Q: What does GGA-PBEsol give for the (21-30) surface of NiAs-type nickel antimonide (spin polarization neglected)?
A: The surface energy is 1.06 J/m2.

Task: estimate the HSE result for BaHgO2 [R-3m].
Answer: formation energy -1.66 eV/atom

Q: What does r²SCAN give for B2CsIr2 [I4/mmm]?
A: The formation energy is -0.30 eV/atom.

Task: estimate the r²SCAN result for CuSeO4 (copper selenate) [P-1].
Answer: net magnetic moment 0.00 μB/atom

Q: What does r2SCAN+rVV10, against HSE06's band edges give for hydrogen at an interstitial site in Be2MgSeTe2 [P3m1]?
A: The defect's donor level, below the conduction-band bottom is 2.06 eV, the defect's acceptor level, above the valence-band top is 0.86 eV, the defect's deepest level, from the nearer band edge is 0.86 eV and the formation energy of interstitial H⁺ at the valence-band top is 1.11 eV.

Task: estimate the r²SCAN result for Ni23ReSi8 [P4/mmm].
Answer: shear modulus 114 GPa and Young's modulus 296 GPa

Task: estimate the r2SCAN+U result for CuBO2 [I-42d].
Answer: shear modulus 92 GPa and Young's modulus 242 GPa

Q: What does r²SCAN give for half-Heusler PtSnZr?
A: The formation energy is -1.15 eV/atom.